Calculated properties

compound	theory	remark	result
Im-3m Cr(110) on Fd-3m MgCu2(110)	r²SCAN+rVV10	-	work of separation 3.74 J/m²; shortest distance across 2.35 Å; contact potential 0.973 eV
cubic LaZn(111) deposited on body-centered cubic W(111), coincidence cell 3	r²SCAN+rVV10	-	work of separation 3.48 J/m²; shortest distance across 2.57 Å; contact potential -0.961 eV
rutile-type IrO<sub>2</sub>(101) deposited on CaCu5-type ThIr<sub>5</sub>(10-10)	r²SCAN+rVV10	-	work of separation 4.06 J/m²; shortest distance across 2.12 Å; contact potential 1.91 eV
Pmmn Cu3Al(001) on Pm-3m ScPt3(111)	r²SCAN+rVV10	-	work of separation 3.64 J/m²; shortest distance across 2.41 Å; contact potential -0.507 eV
Pd(111) in contact with Li<sub>2</sub>O(111) (antifluorite type)	r²SCAN+rVV10	this method failed a lab check: a work of adhesion's change between two substrates	work of separation 0.830 J/m²; work of adhesion (at most twice the metal's surface energy) 0.828 J/m²; contact angle 124 degrees
orthorhombic Cu<sub>3</sub>Sn(001) deposited on hexagonal LaCu<sub>2</sub>(10-11)	r²SCAN+rVV10	-	work of separation 2.20 J/m²; shortest distance across 2.44 Å; contact potential 1.45 eV
monoclinic NbTe<sub>2</sub>(20-1) deposited on tetragonal WB(001)	r²SCAN+rVV10	-	work of separation 1.42 J/m²; shortest distance across 2.77 Å; contact potential 0.398 eV
tetragonal InGaSb<sub>2</sub>(100) [zincblende (110)] deposited on orthorhombic Bi<sub>2</sub>SiO<sub>5</sub>(110)	r²SCAN+rVV10	-	work of separation 0.526 J/m²; shortest distance across 2.09 Å; interface dipole 1.56 eV
trigonal La<sub>2</sub>O<sub>3</sub>(0001) deposited on monoclinic In<sub>2</sub>Ge<sub>2</sub>O<sub>7</sub>(110)	r²SCAN+rVV10	-	work of separation 1.52 J/m²; shortest distance across 2.08 Å; interface dipole -0.980 eV
orthorhombic LaFeO<sub>3</sub>(110) deposited on hexagonal BeO(0001)B, coincidence cell 2	r²SCAN+rVV10	-	work of separation 1.96 J/m²; shortest distance across 1.53 Å; interface dipole -0.884 eV
body-centered cubic W(110) deposited on hexagonal Co(0001), coincidence cell 2	r²SCAN+rVV10	-	work of separation 5.40 J/m²; shortest distance across 2.53 Å; contact potential 0.00195 eV
t-ZrO<sub>2</sub>(101) deposited on cubic HfO<sub>2</sub>(111)	r²SCAN+rVV10	-	work of separation 2.74 J/m²; shortest distance across 2.08 Å; interface dipole -0.175 eV